intermetallic KPtTl (Pnma, no. 62) by PBEsol with the coupling to phonons -> electronic specific heat coefficient γ 2.70 mJ/(mol K²)